Q: What does r2SCAN meta-GGA give for Ga7P4As3 (R3m)?
A: The theoretical electronic band gap is 1.55 eV.

Q: What does TASK give for Ca$_2$BeN$_2$ (#139)?
A: The theoretical electronic band gap is 2.44 eV.

Q: What does DD-PBE0 give for ordered Mg$_{0.5}$Hg$_{0.25}$Zn$_{0.25}$S (#160)?
A: The theoretical electronic band gap is 2.45 eV.

Q: What does r2SCAN meta-GGA give for ceria (CeO$_2$) (#225) (under +1.5% shear between [001] and [110])?
A: The theoretical electronic band gap is 2.19 eV.
In experiments on unstrained CeO2 (Fm-3m), the band gap is 3.2 eV (bulk).

Task: estimate the HSE12s result for ScSnN (P-6m2).
Answer: theoretical electronic band gap 0.00 eV

Task: estimate the r2SCAN meta-GGA result for CdZn4S4Se (Imm2) (on the lattice of MgZn4S4Se).
Answer: theoretical electronic band gap 2.15 eV

Q: What does r2SCAN meta-GGA give for Sc$_4$InYN$_6$ (#12)?
A: The theoretical electronic band gap is 1.18 eV.

Q: What does HSE06 hybrid DFT give for La$_4$Ag$_3$Zn (#123)?
A: The theoretical electronic band gap is 0.00 eV.

Q: What does HSE06 hybrid DFT give for Ti$_4$ZnInP$_2$ (#187)?
A: The theoretical electronic band gap is 0.00 eV.

Q: What does B3PW91 give for LiAlTe$_2$ (#140)?
A: The theoretical electronic band gap is 2.33 eV.

Q: What does M05 give for LaK$_{2}$RbI$_{6}$ (No. 146)?
A: The theoretical electronic band gap is 5.72 eV.

Task: estimate the HSE06 hybrid DFT result for TiW$_2$Ir (#131).
Answer: theoretical electronic band gap 0.00 eV

Task: estimate the r2SCAN meta-GGA result for Li$_4$AgI$_5$ (#160).
Answer: theoretical electronic band gap 3.06 eV

Task: estimate the r2SCAN meta-GGA result for PdNiAuIn (P-1).
Answer: theoretical electronic band gap 0.00 eV

Q: What does GLLB-SC give for ordered Mg$_{0.5}$Cd$_{0.5}$Se (#115)?
A: The theoretical electronic band gap is 2.91 eV.

Q: What does HISS give for tetragonal rutile SnO$_2$ (biaxial ε$_∥$ = +2.4%, (110) plane)?
A: The theoretical electronic band gap is 3.48 eV.
Experimentally, unstrained SnO2 (P42/mnm) has a band gap of 3.62 eV (300 K).

Task: estimate the HISS result for Ba2GaNbO6 (Fm-3m) (-3% biaxial strain in the (111) plane).
Answer: theoretical electronic band gap 5.55 eV

Task: estimate the M08-HX result for CsBe4As3 (P4/mmm).
Answer: theoretical electronic band gap 3.14 eV

Task: estimate the TASK result for BeMg$_3$SeTe$_3$ (#8).
Answer: theoretical electronic band gap 3.83 eV

Q: What does DFT (PBEsol) give for Mg2Cd2S3Se (Cm)?
A: The theoretical electronic band gap is 1.85 eV.

Task: estimate the HSE06 hybrid DFT result for Sr$_2$RuGaO$_6$ (#225) (remark: not the ground state).
Answer: theoretical electronic band gap 2.08 eV

Q: What does WC give for Mg$_2$PtPd (#139)?
A: The theoretical electronic band gap is 0.00 eV.

Task: estimate the HSE06 hybrid DFT result for Pd$_4$AuIn (#12) (at 3 GPa).
Answer: theoretical electronic band gap 0.00 eV

Task: estimate the HSE06 hybrid DFT result for Nb$_2$TaMo$_2$ (#139).
Answer: theoretical electronic band gap 0.00 eV